{"compound": "orthorhombic ZrTiHf2O8", "space_group": "#71", "method": "DFT-r2SCAN", "ρ [g/cm³]": 7.182, "average nearest-neighbor distance ⟨dNN⟩ [angstrom]": 2.017, "lattice parameter a [angstrom]": 6.326, "unit cell dimension b [angstrom]": 6.751, "unit-cell edge length c [angstrom]": 6.758, "average of the 6 shortest interatomic distances from the Hf site [angstrom]": 2.074}
{"compound": "triclinic Y2Cl2I3Br", "space_group": "#1", "system": "lattice parameters set to Sc2Cl2I3Br values", "method": "PBE0-1/3", "theoretical Eg^dir [eV]": 4.899}